When the elementary step H₂O* + I* → HI* + OH* on Co/Si-terminated CoSi(100) is calculated with harmonic transition-state theory on r²SCAN+rVV10//rev-vdW-DF2 (remark: the same calculation in rev-vdW-DF2 missed its lab check on barriers; the energy of spin polarization is rev-vdW-DF2's; the slab's lower magnetic state isn't used), the log10 of the backward rate constant in s⁻¹ (300 °C, per site at unit coverages) is 12.3.